Compound & Symmetry & Case & Method & Remark & Defect–dislocation interaction energy at defect charge q = -1, with attraction counted as positive [eV] \\
\hline
Ge & Fd-3m & Fe on Ge's site at the perfect screw dislocation, Burgers vector 1/2⟨110⟩, line along ⟨110⟩, core structure: glide set, reconstructed with a double period, one defect per 16.1 Å of line & dielectric-dependent r2SCAN hybrid on r2SCAN geometries & the same calculation in r2SCAN missed its lab check in Si; an electronic state is unsure & 0.76 \\